Simulation summary

BEEF-vdW on rev-vdW-DF2 geometries gives an ordered monolayer of the alkyne C20H38 (R-C≡CH → RCC* + ½ H2, R = octadecyl) on bare Au(111) (remark: this kind of calculation missed its lab check; without the herringbone reconstruction) a surface coverage that minimizes the energy per molecule (out of 3.92, 4.58 and 5.49) of 5.49 molecules/nm². optB88-vdW on rev-vdW-DF2 geometries predicts that an ordered monolayer of the phosphonic acid C12H24F3O3P (R-PO(OH)2 → RPO3H* + ½ H2, R = 12,12,12-trifluorododecyl) on bare Cu(111) (remark: this kind of calculation missed its lab check) has a surface coverage that minimizes the energy per molecule (out of 3.04, 3.64 and 4.55) of 4.55 molecules/nm². optB88-vdW on rev-vdW-DF2 geometries gives an ordered monolayer of the carboxylic acid C13H23F3O2 (R-COOH → RCOO* + ½ H2, R = 12,12,12-trifluorododecyl) on pristine (0001) facet of Ru (remark: this kind of calculation missed its lab check) a surface coverage that minimizes the energy per molecule (out of 3.17, 3.97 and 4.54) of 4.54 molecules/nm². BEEF-vdW on rev-vdW-DF2 geometries gives an ordered monolayer of the phosphonic acid C18H39O3P (R-PO(OH)2 → RPO3* + H2, R = octadecyl) on pristine (110) facet of Mo (remark: this kind of calculation missed its lab check) a surface coverage that minimizes the energy per molecule (out of 3.58, 4.09 and 4.77) of 3.58 molecules/nm². BEEF-vdW on rev-vdW-DF2 geometries gives an ordered monolayer of the phosphonic acid C18H39O3P (R-PO(OH)2 → RPO3H* + ½ H2, R = octadecyl) on pristine (111) facet of Ag (remark: this kind of calculation missed its lab check) a surface coverage that minimizes the energy per molecule (out of 3.47, 3.97 and 4.63) of 3.47 molecules/nm². r2SCAN+rVV10 on rev-vdW-DF2 geometries predicts that an ordered monolayer of the thiol C11H24OS (R-SH → RS* + H*, R = 11-hydroxyundecyl, H* on a surface anion) on WO3(001) (monoclinic, clean surface) (remark: this kind of calculation missed its lab check; at one density or more, protons moved, so the layer isn't quite the equation's product) has a packing density with the lower energy per molecule (1.84 vs. 3.69) of 3.69 molecules/nm². r2SCAN+rVV10 on rev-vdW-DF2 geometries predicts that an ordered monolayer of the thiol C2H6S (R-SH → RS* + H*, R = ethyl, H* on a surface anion) on bare α-Al2O3(0001) (remark: this kind of calculation missed its lab check) has a surface coverage that minimizes the energy per molecule (out of 2.56, 3.41 and 5.11) of 2.56 molecules/nm². r2SCAN+rVV10 on rev-vdW-DF2 geometries gives an ordered monolayer of the carboxylic acid C7H5F9O2 (R-COOH → RCOO* + H*, R = 1H,1H,2H,2H-perfluorohexyl, H* on a surface anion) on uncoated Cu2O(111) substrate (remark: this kind of calculation missed its lab check; a non-stoichiometric surface may be more stable; at one density or more, protons moved, so the layer isn't quite the equation's product; at one density or more, includes a rearrangement of the surface) a surface coverage that minimizes the energy per molecule (out of 1.61, 2.15 and 3.23) of 1.61 molecules/nm². optB88-vdW on rev-vdW-DF2 geometries predicts that an ordered monolayer of the thiol C11H24S (R-SH → RS* + ½ H2, R = undecyl) on pristine (0001) facet of Co (remark: this kind of calculation missed its lab check) has a surface coverage that minimizes the energy per molecule (out of 3.81, 4.76 and 5.44) of 5.44 molecules/nm². rev-vdW-DF2 predicts that an ordered monolayer of the sulfonic acid C4H10O3S (R-SO3H → RSO3* + H*, R = butyl, H* on a surface anion) on bare anatase TiO2(101) slab (remark: this kind of calculation missed its lab check) has a surface coverage that minimizes the energy per molecule (out of 2.58, 3.45 and 5.17) of 2.58 molecules/nm². optB88-vdW on rev-vdW-DF2 geometries gives an ordered monolayer of the phosphonic acid C2H7O3P (R-PO(OH)2 → RPO3H* + H*, R = ethyl, H* on a surface anion) on HfO2(001) (monoclinic, clean surface) (remark: this kind of calculation missed its lab check; at one density or more, protons moved, so the layer isn't quite the equation's product; at one density or more, includes a rearrangement of the surface) a packing density with the lower energy per molecule (2.53 vs. 3.79) of 2.53 molecules/nm². BEEF-vdW on rev-vdW-DF2 geometries gives an ordered monolayer of the thiol C11H24S (R-SH → RS* + ½ H2, R = undecyl) on bare Pt(111) (remark: this kind of calculation missed its lab check) a surface coverage that minimizes the energy per molecule (out of 3.75, 4.28 and 5) of 3.75 molecules/nm². optB88-vdW on rev-vdW-DF2 geometries gives an ordered monolayer of the alkyne C14H26 (Si-H* + R-C≡CH → Si-CH=CHR*, R = dodecyl) on Si(111), with one H on each top Si atom (remark: this kind of calculation missed its lab check) a surface coverage that minimizes the energy per molecule (out of 3.13, 3.91 and 5.21) of 3.91 molecules/nm². BEEF-vdW on rev-vdW-DF2 geometries predicts that an ordered monolayer of the thiol C8H18S (R-SH → RS* + H*, R = octyl, H* on a surface anion) on uncoated AlN(10-10) substrate (remark: this kind of calculation missed its lab check) has a surface coverage that minimizes the energy per molecule (out of 2.59, 3.24 and 4.32) of 3.24 molecules/nm². r2SCAN+rVV10 on rev-vdW-DF2 geometries gives an ordered monolayer of the alcohol C18H38O (R-OH → RO* + H*, R = octadecyl, H* on a surface anion) on ZrO2(-111) (monoclinic, clean surface) (remark: this kind of calculation missed its lab check; at one density or more, protons moved, so the layer isn't quite the equation's product) a packing density with the lower energy per molecule (2.25 vs. 4.51) of 2.25 molecules/nm². BEEF-vdW on rev-vdW-DF2 geometries predicts that an ordered monolayer of the phosphonic acid C8H19O3P (R-PO(OH)2 → RPO3H* + ½ H2, R = octyl) on uncoated TiN(100) substrate (remark: this kind of calculation missed its lab check) has a surface coverage that minimizes the energy per molecule (out of 3.2, 3.74 and 4.48) of 3.20 molecules/nm². r2SCAN+rVV10 on rev-vdW-DF2 geometries gives an ordered monolayer of the thiol C12H10S (R-SH → RS* + ½ H2, R = biphenyl-4-yl) on pristine (110) facet of W (remark: this kind of calculation missed its lab check) a surface coverage that minimizes the energy per molecule (out of 3.54, 4.04 and 4.72) of 3.54 molecules/nm². rev-vdW-DF2 predicts that an ordered monolayer of the silanetriol C18H40O3Si (O-H* + R-Si(OH)3 → O-Si(OH)2R* + H2O, R = octadecyl) on 4H-SiC(0001), with one OH on each top Si atom (remark: this kind of calculation missed its lab check; on the hexagonally stacked one of this polytype's two terraces; the silanes aren't cross-linked; at one density or more, a proton has passed between the heads, so the equation gives their average form) has a surface coverage that minimizes the energy per molecule (out of 3.49, 4.07 and 4.88) of 4.07 molecules/nm². rev-vdW-DF2 gives an ordered monolayer of the silanetriol C11H26O3Si (O-H* + R-Si(OH)3 → O-Si(OH)2R* + H2O, R = undecyl) on hydroxylated α-cristobalite SiO2(101) with 4.9 OH/nm² as single silanols (remark: this kind of calculation missed its lab check; the silanes aren't cross-linked) a packing density with the lower energy per molecule (2.45 vs. 4.9) of 2.45 molecules/nm². r2SCAN+rVV10 on rev-vdW-DF2 geometries predicts that an ordered monolayer of the silanetriol C2H8O3Si (O-H* + R-Si(OH)3 → O-Si(OH)2R* + H2O, R = ethyl) on β-Si3N4(0001) with 6.0 OH and 6.0 NH per nm² (remark: this kind of calculation missed its lab check; the silanes aren't cross-linked) has a packing density with the lower energy per molecule (2 vs. 4) of 2.00 molecules/nm². optB88-vdW on rev-vdW-DF2 geometries predicts that an ordered monolayer of the thiol C18H38S (R-SH → RS* + ½ H2, R = octadecyl) on bare Ir(111) (remark: this kind of calculation missed its lab check) has a surface coverage that minimizes the energy per molecule (out of 3.93, 4.49 and 5.24) of 3.93 molecules/nm².